First-principles data

Ga<sub>7</sub>As<sub>5</sub>Sb<sub>2</sub> (Cm, #8), neutral As-on-Ga antisite (site 2 of 7), relative to the pure elements, supercell of 42 atoms | optB88-vdW (remark: doubtful: it includes the strain energy of another functional's geometry) | energy of formation 1.99 eV
MoAs (P3m1), neutral Mo interstitial, 36-atom cell, As-rich | DFT-LDA (remark: doubtful: it includes the strain energy of another functional's geometry) | energy of formation 5.86 eV
TaW3S5Se3 (Pm), neutral W vacancy (next to 2 S and 4 Se), 24-atom cell, from the pure elements | PET-MAD-S 1.6 (machine-learned potential) (remark: doubtful: it includes the strain energy of another functional's geometry) | energy of formation 4.27 eV
In<sub>3</sub>GaSe<sub>2</sub>S<sub>2</sub> (Pm, #6), neutral Ga-on-In antisite (next to 1 In, 1 S and 2 Se), relative to the pure elements, supercell of 32 atoms | PET-OMAD-S+D3(BJ) (machine-learned potential) | energy of formation -0.22 eV
LiFePO<sub>4</sub> (lithium iron phosphate) (Cmcm, #63), neutral Fe vacancy, relative to the pure elements, supercell of 28 atoms | r²SCAN+rVV10 (remark: doubtful: it includes the strain energy of another functional's geometry) | energy of formation 1.43 eV
Ti<sub>5</sub>Te<sub>4</sub> (I4/m, #87), neutral Te vacancy, 27-atom cell, Ti-rich growth conditions | revTPSS (remark: doubtful: it includes the strain energy of another functional's geometry) | energy of formation 2.47 eV
Pt<sub>2</sub>Ni<sub>3</sub>Sn<sub>4</sub> (P3m1, #156), neutral Ni vacancy (next to 2 Pt and 6 Sn), relative to the pure elements, supercell of 36 atoms | PET-OMat-S (machine-learned potential) | energy of formation 0.88 eV
MgTa3Fe8 (P3m1), neutral Ta vacancy (next to 12 Fe, 3 Mg and 1 Ta), 36-atom cell, from the pure elements | r²SCAN+rVV10 (remark: doubtful: it includes the strain energy of another functional's geometry) | energy of formation 3.86 eV
BaMg<sub>4</sub>In<sub>8</sub> (C2/m, #12), neutral Mg vacancy, relative to the pure elements, supercell of 26 atoms | HSE06 hybrid DFT (remark: doubtful: it includes the strain energy of another functional's geometry) | energy of formation 0.53 eV
BeHg<sub>2</sub>Te<sub>3</sub> (P3m1, #156), neutral Hg vacancy (site 1 of 4), relative to the pure elements, supercell of 36 atoms | r²SCAN+rVV10 (remark: doubtful: it includes the strain energy of another functional's geometry) | energy of formation 0.93 eV
NaGaAs (C2/m, #12), neutral Ga-on-As antisite, relative to the pure elements, supercell of 36 atoms | DFT (PBEsol) | energy of formation 1.78 eV
Ba2S (P4/nmm), neutral S interstitial, 24-atom cell, Ba-rich | rev-vdW-DF2 (remark: doubtful: it includes the strain energy of another functional's geometry) | energy of formation 0.06 eV
TaW<sub>4</sub>N<sub>5</sub> (P-6m2, #187), neutral N vacancy (site 3 of 3), relative to the pure elements, supercell of 40 atoms | vdW-DF-cx (remark: doubtful: it includes the strain energy of another functional's geometry) | energy of formation 0.63 eV
Ti<sub>13</sub>Co<sub>2</sub> (P-1, #2), neutral Ti vacancy (site 2 of 7), 30-atom cell, Ti-rich growth conditions | r2SCAN meta-GGA | energy of formation 1.34 eV
ordered W<sub>0.25</sub>Mo<sub>0.75</sub> (P4/mmm, #123), neutral W-on-Mo antisite (next to 8 Mo), 32-atom cell, Mo-rich growth conditions | DFT (PBEsol) | energy of formation 0.00 eV
YAlSi (P31m), neutral O interstitial, 27-atom cell, from the pure elements | DFT (PBEsol) | energy of formation -3.33 eV
Sr<sub>2</sub>Au<sub>3</sub>CuGa<sub>4</sub> (C222, #21), neutral Au vacancy (4-fold site), relative to the pure elements, supercell of 30 atoms | r²SCAN+SOC (remark: doubtful: it includes the strain energy of another functional's geometry) | energy of formation 1.29 eV
RbTe (Pbam, #55), neutral Te self-interstitial, 32-atom cell, Te-rich growth conditions | MS0 (remark: doubtful: it includes the strain energy of another functional's geometry) | energy of formation 1.34 eV
Nb<sub>3</sub>WMo<sub>2</sub> (Cmmm, #65), neutral Nb-on-Mo antisite, relative to the pure elements, supercell of 24 atoms | BEEF-vdW (remark: doubtful: it includes the strain energy of another functional's geometry) | energy of formation 0.28 eV
MgPd2Zn (P4/mmm), neutral Pd-on-Zn antisite, 32-atom cell, from the pure elements | r²SCAN-L (remark: doubtful: it includes the strain energy of another functional's geometry) | energy of formation 0.71 eV
Ba2AuO2Cl (R-3m), neutral Ba vacancy, 42-atom cell, from the pure elements | r2SCAN meta-GGA | energy of formation 7.65 eV
Zr<sub>8</sub>CN<sub>7</sub> (P4/mmm, #123), neutral Zr vacancy (site 2 of 4), relative to the pure elements, supercell of 32 atoms | HSE06 hybrid DFT (remark: doubtful: it includes the strain energy of another functional's geometry) | energy of formation 4.54 eV
Mg<sub>6</sub>In<sub>8</sub>Ga (R-3, #148), neutral In vacancy (next to 1 Ga, 7 In and 5 Mg), relative to the pure elements, supercell of 30 atoms | HSE06 hybrid DFT (remark: doubtful: it includes the strain energy of another functional's geometry) | energy of formation 0.22 eV
Ti<sub>2</sub>Ni<sub>3</sub>Cu<sub>3</sub> (R32, #155), neutral B in an interstitial position, relative to the pure elements, supercell of 32 atoms | DFT-LDA (remark: doubtful: it includes the strain energy of another functional's geometry) | energy of formation 0.40 eV
InAlAsSb (P3m1), neutral As-on-Sb antisite (next to 4 In), 32-atom cell, from the pure elements | HSE06 hybrid DFT (remark: doubtful: it includes the strain energy of another functional's geometry) | energy of formation -0.47 eV
ScIn<sub>2</sub>S<sub>4</sub> (Imma, #74), neutral Sc vacancy, relative to the pure elements, supercell of 28 atoms | r²SCAN+SOC (remark: doubtful: it includes the strain energy of another functional's geometry) | energy of formation 3.31 eV
Pt<sub>7</sub>Ge (Fm-3m, #225), neutral Pt vacancy (next to 2 Ge and 10 Pt), 32-atom cell, Ge-rich growth conditions | r²SCAN+SOC | energy of formation 0.38 eV
Sc6NbO12 (R-3), neutral O vacancy (3-fold site), 38-atom cell, from the pure elements | SevenNet-0 (machine-learned potential) | energy of formation -0.07 eV
La2Ni3IrGe4 (P4mm), neutral Ge-on-Ni antisite (5-fold site), 30-atom cell, from the pure elements | HSE06 hybrid DFT (remark: doubtful: it includes the strain energy of another functional's geometry) | energy of formation 0.31 eV
Cd3ZnS4 (Cc), neutral H interstitial, 32-atom cell, from the pure elements | r2SCAN meta-GGA | energy of formation 2.30 eV
HfZrSSe3 (P-3m1), neutral Zr-on-Hf antisite, 48-atom cell, from the pure elements | r²SCAN+D3(BJ) | energy of formation -0.04 eV
BaLaTe<sub>2</sub> (R3m, #160), neutral Ba vacancy, relative to the pure elements, supercell of 28 atoms | DFT (PBEsol) | energy of formation 1.94 eV